{"compound": "O vacancy with 2 F atoms added near the interface between orthorhombic HfO2(100) and amorphous SiO2", "system": "0.7 Å into the orthorhombic HfO2 from interface 1", "method": "r2SCAN meta-GGA", "remark": "one site in one model; includes a wider rearrangement of the stack; not checked against measurements", "binding energy (positive if bound) relative to 2 separate atoms of interstitial F 4.6 Å into the orthorhombic HfO2 (Fermi level at the CBM of orthorhombic HfO2) [eV]": 1.83}